Simulation summary

[r2SCAN+rVV10] gaseous tris(methylcyclopentadienyl)scandium (Sc(MeCp)3), Sc atom (bonded to 15 C), isolated molecule: shortest bond length Sc-C = 2.50 Å, longest bond length Sc-C = 2.67 Å